Computed values

Ga₅SnP₂As₂Sb₂ in P1, pair in the close arrangement by LDA (remark: doubtful: it includes the strain energy of another functional's geometry) → interaction energy of the pair (negative for attraction) -0.062 eV
V2ZnN in P63/mmc, (10-10) surface, 5.0 Å film by r²SCAN → mean distance to the nearest neighbour 2.092 Å, distance between the film's outermost nuclei 6.185 Å, shortest distance between two atoms 1.942 Å